Calculated properties

Pd<sub>6</sub>Cu<sub>2</sub>B (Fm-3m), (001)-plane biaxial strain: +1% by PBEsol (remark: doubtful) => energy relative to the unstrained structure 1.128 meV per atom